Calculated properties

formula, symmetry, system, theory, remark, result
Ga5P2As2Sb, I-4m2, -, PW91, -, reciprocal of the direction-averaged inverse hole effective mass 0.114 m0
cubic perovskite NbBaO₃, Pm3̄m, shear strain of +1.5% between the [110] and [001] directions, DFT (PBEsol), -, mean distance to the closest neighbouring atom 2.207 Å; minimum first-shell coordination distance d_min of O 2.041 Å; maximum distance from O to its first-shell neighbors 2.041 Å
ordered Hf₀.₅Zr₀.₅O₂, P4̄m2, under uniaxial strain of -1.5% in the [001] direction, B3LYP, -, calculated smallest valence-to-conduction band gap at the same k-point 6.196 eV
GeSi₂N₄, Cc, -, GFN1-xTB (tight binding), -, m_e* 0.70 m0
ordered ZnSe₀.₂₅Te₀.₇₅, R3m, -, PET-MAD-S 1.6 (machine-learned potential), -, volume 27.1 A^3/atom
NaSbBr₂Cl₂, Pm, (100)-plane biaxial strain: +1%, PBE0@PBE, -, calculated bandgap 3.20 eV
MoNbO₅, Amm2, under uniaxial strain of -1% in the [001] direction, SevenNet-0 (machine-learned potential), -, "strain-induced change in total energy 0.852 meV atom⁻¹; uniaxial stress (+ tensile, − compressive) -1.934 GPa"
Mn3Co3Pt2, P4mm, -2% biaxial strain in the (001) plane, rVV10, not the ground state, DOS near E_F (about ±0.2 eV) 1.361 states/eV per atom; spin polarisation in the vicinity of the Fermi level -9.63 %; largest atomic spin magnetic moment 3.177 μ_B